HSE06 predicts that Pt on Si's site in 4H-SiC [P63mc] (4H polytype, charge 0, spin 1, on the hexagonal site of Si, about Cs symmetry) (remark: the ground state is unsure) has a net spin on all the C atoms of 1.07 electrons, a net spin on all the Pt atoms of 0.66 electrons and a net spin on all the Si atoms of 0.27 electrons. r2SCAN on HSE06 geometries predicts that Sn on C's site next to a vacancy of C in C [Fd-3m] (charge -1, spin 1/2, about C2h symmetry) has a net spin on all the C atoms of 0.99 electrons and a net spin on all the Sn atoms of 0.01 electrons.